DFT results

Within PBEsol, Zr3Hf2O10 (R-3m) (pressurized to 4 GPa) is found to have a volume of 10.6 Å³ per atom.